First-principles data

- the gas-phase dissociative ionization e⁻ + Hf(SiCl3)(NMe2)3 → Hf(SiCl3)(NMe2)2 + NMe2⁺ (rearranged) + 2 e⁻: r2SCAN-D4//ωB97X-D3(BJ) (remark: not checked against measurements) thermochemical threshold energy at 0 K 10.24 eV
- gas-phase dissociative ionization e⁻ + SbCl2(NMe2) → SbCl2 + NMe2⁺ (rearranged) + 2 e⁻: r2SCAN-D4//ωB97X-D3(BJ) (remark: not checked against measurements) thermochemical threshold energy at 0 K 8.17 eV
- gas-phase dissociative ionization e⁻ + ZrCp(NMe2) → Zr(NMe2)⁺ (rearranged) + Cp + 2 e⁻: CCSD(T)//ωB97X-D3(BJ) (remark: not checked against measurements) thermochemical threshold energy at 0 K 10.28 eV
- gas-phase ion-pair formation e⁻ + Ge(OH)(iPr-amd) → Ge(iPr-amd)⁺ + OH⁻ + e⁻, iPr-amd: N,N'-diisopropylacetamidinato: r2SCAN-D4//ωB97X-D3(BJ) (remark: not checked against measurements) thermochemical threshold energy at 0 K 8.09 eV
- gas-phase ion-pair formation e⁻ + YCp2H → YCpH⁺ + Cp⁻ + e⁻: r2SCAN-D4//ωB97X-D3(BJ) (remark: not checked against measurements) thermochemical threshold energy at 0 K 8.15 eV
- gas-phase dissociative electron attachment e⁻ + Ti(NMe2)3(OSiH3) → Ti(NMe2)2(OSiH3)⁻ + NMe2: PBE0-D3(BJ)//ωB97X-D3(BJ) (remark: not checked against measurements; a ground state's spin is unsure) thermochemical threshold energy at 0 K 2.95 eV
- gas-phase dissociative electron attachment e⁻ + VH(OEt)3 → V(OEt)3⁻ + H: ωB97M-V//ωB97X-D3(BJ) (remark: not checked against measurements) thermochemical threshold energy at 0 K 1.26 eV
- the gas-phase dissociative electron attachment e⁻ + Y(vinyl)3 → Y(vinyl)2 + C2H3⁻: CCSD(T)//ωB97X-D3(BJ) (remark: not checked against measurements) thermochemical threshold energy at 0 K 2.88 eV